Computed values

At the optB88-vdW//rev-vdW-DF2 level, Co₅B₁₆ (Pmma) (remark: not checked against measurements) shows a formation enthalpy of -0.14 eV atom⁻¹.